Calculated properties

- MnHgSSe in P3m1, no. 156: DFT-PBEsol calculated energy gap 0.00 eV
- Li3GaAs2Mo2O14 in P-1, no. 2: r2SCAN0 calculated energy gap 5.42 eV
- In3AlB2N6 in P31m, no. 157: DFT-PBE calculated energy gap 0.75 eV
- KMgP in P4/nmm, no. 129, -1.5% biaxial strain parallel to (110): GW (G0W0 from PBE) calculated energy gap 2.86 eV
- HfSiO4 in I41/amd, no. 141: HSE06@PBE calculated energy gap 7.28 eV; vs expt.: HfSiO4 (amorphous): band gap 6.0 eV
- Mg2SnSiO6 in Cm, no. 8: HSE03 calculated energy gap 3.66 eV
- CaCrCl5 in C2/c, no. 15, NSP calculation: DFT-PBEsol calculated energy gap 0.00 eV
- Al2AsSb in R3m, -0.75% biaxial strain in the (0001) plane: PBEsol0 calculated energy gap 1.86 eV
- AlBN2 in P-6m2, no. 187, pressure: 6 GPa: HSE06@PBE calculated energy gap 3.38 eV
- rock-salt RbCl in Fm-3m, no. 225, -1.5% biaxial strain parallel to (001): hybrid DFT (HSE06) calculated energy gap 6.34 eV; vs expt.: unstrained RbCl (Fm-3m): band gap 8.29 eV
- Hf4ZrS10, freestanding sheet, uniaxial strain ε_yy = +2%, y in-plane and ⊥ shortest lattice vector: DFT (LDA) calculated energy gap 0.98 eV
- Sr2ZrGeO6 in Fm-3m, no. 225: DFT-PBE calculated energy gap 4.29 eV